Computed values

| crystal | symmetry | system | theory | result |
|---|---|---|---|---|
| Tl3Ge2F11 | I4/mmm, #139 | - | HSE | computed energy gap 6.18 eV |
| Ca3La4Cr2N8 | C2/m, #12 | - | r²SCAN | volume per atom 15.9 A^3/atom |
| KLiPt | P6_3/mmc, #194 | - | HSE | computed smallest direct gap 1.09 eV |
| Hf3TaO4N3 | R3m, #160 | - | HSE | volume per atom 15.1 A^3/atom |
| Na3W2Mo2O13 | I4/mmm, #139 | - | r²SCAN | ρ 5.77 g/cm³; energy above the convex hull of competing phases 59 meV per atom; crystal binding energy relative to isolated atoms 5.57 eV per atom; DOS(E_F) 0.08 per eV per atom |
| Mg3BeSe4 | I-42m | compare: mixture | GGA-PBE | electronic band gap at the PBE level 2.66 eV |
| Zr3Rh3AlSn2 | P-62m, #189 | - | GGA-PBE | net magnetization 0.00 μB/atom |
| FeSc2O4(OH) | R3m, #160 | - | r²SCAN | largest atom-resolved magnetic moment 3.64 Bohr magnetons; μ_0M_s 0.00 T; energetic preference for ferromagnetism over the lowest-lying alternative ordering -299 meV per magnetic atom |